First-principles data

Compound & Case & Theory & Remark & Result \\
\hline
(NH$_2$ + H)/AlN(10$\bar{1}$0) at full coverage (one NH$_2$ atop each surface Al, one H atop each surface N) & band of the symmetric N-H stretch of weakly hydrogen-bonded NH2 bonded to Al and Hf (one mode per cell) at the reacting site after the step N-H* + Hf(NEtMe)4 → N-Hf(NEtMe)3* + HNEtMe, in-plane cell area of 0.9 nm² & GGA-PBEsol & the product may have lower forms & harmonic wavenumber 3256 cm-1 \\
TiN (100), bare & reaction ZnEt2 → C4H9Zn* + H* (by C-H scission, with the H going to the surface's N; ZnEt2 = diethylzinc), A = 1.16 nm² per cell & r²SCAN+rVV10 & - & Bader charge of the reacting Ti atom at the transition state 1.87 e; Bader charge of the reacting N atom at the transition state -1.73 e; Bader charge of the reacting C atom at the transition state -0.71 e; Bader charge of the reacting H atom at the transition state 0.36 e \\
(0001)-oriented wurtzite Al$_{0.67}$Sc$_{0.33}$N between shorted (110)-oriented platinum electrodes & 8 cation layers thick, ordered alloy with zigzag minority-cation chains, fcc Pt strained to match the film, abrupt interfaces, single domain, layers numbered from the interface the polarization points away from & r²SCAN+rVV10 & not checked against measurements; the electrode is strained by up to 6.5% & mean cation Bader charge in cation plane 1 2.22 e; mean cation Bader charge in cation plane 2 2.23 e; mean cation Bader charge in cation plane 3 2.23 e; mean cation Bader charge in cation plane 4 2.23 e; mean cation Bader charge in cation plane 5 2.23 e; mean cation Bader charge in cation plane 6 2.23 e \\
dissociative electron capture by gaseous ZnCl$_2$(CO) to form the ZnCl$_2$⁻ anion and neutral CO & - & CCSD(T)//ωB97X-D3(BJ) & not checked against measurements & thermochemical threshold energy at 0 K -0.84 eV \\